DFT results

tetragonal GeO2, platinum dopant on a germanium site, spin state with total moment 1 μB for defect charge +1 and 0 μB for defect charge 0
functional: HSE06
remark: such barriers missed their lab check, and real ones can be far lower
classical e⁻ capture barrier (CCD curve crossing, q_initial = +1): 2.04 eV
Marcus barrier for electron capture in charge state +1: 2.38 eV
hole capture barrier E_b (classical, CCD, initial charge state q = 0): 0.01 eV
Marcus barrier for valence-band hole capture by the 0 charge state: 0.02 eV

InGaZnO4 (indium gallium zinc oxide) (space group P2/m, #10), pair made of an indium vacancy defect and a gallium antisite on the zinc site, cation-ordered structure, In site coordinated by 6 O, average distance 2.19 Å, total magnetic moment 2 μB for q = 0 and 1 μB for q = -1
functional: HSE06
remark: one charge is never the lowest (negative U); the same atoms are lower as another defect; the carrier changes its orbital on the way; from an extrapolated curve; such barriers missed their lab check, and real ones can be far lower
classical e⁻ capture barrier (CCD curve crossing, q_initial = 0): 0.14 eV
Marcus barrier for electron capture in charge state 0: 0.22 eV
hole capture barrier E_b (classical, CCD, initial charge state q = -1): 0.04 eV
Marcus barrier for valence-band hole capture by the -1 charge state: 0.04 eV

4H-SiC, pair made of a silicon vacancy defect and a nitrogen dopant on a carbon site, at the h site of C and the k site of Si, spin moment 1 μB in charge state 0 and 2 μB in charge state -1
functional: HSE06
remark: may be a broken-symmetry spin state; such barriers missed their lab check, and real ones can be far lower
classical e⁻ capture barrier (CCD curve crossing, q_initial = 0): 2.23 eV
Marcus barrier for electron capture in charge state 0: 1.91 eV
hole capture barrier E_b (classical, CCD, initial charge state q = -1): 1.37 eV
Marcus barrier for valence-band hole capture by the -1 charge state: 1.31 eV

HfZrO4 (space group Pc), Y on Zr's site next to a vacancy of O, on the O site with 1 Hf + 2 Zr neighbours at a mean 2.11 Å, net spin 1 μB at charge 0 and 0 μB at charge -1, in a metastable form at charge -1
functional: DD-r2SCAN
remark: the pair isn't bound at some charges; such barriers missed their lab check, and real ones can be far lower
classical e⁻ capture barrier (CCD curve crossing, q_initial = 0): 0.11 eV
Marcus barrier for electron capture in charge state 0: 0.09 eV